Calculations on AgLuO2 (P63/mmc) (+2.25% [0001]/[1-100] shear strain) with r²SCAN+rVV10 yield a calculated Eg (direct) of 2.712 eV.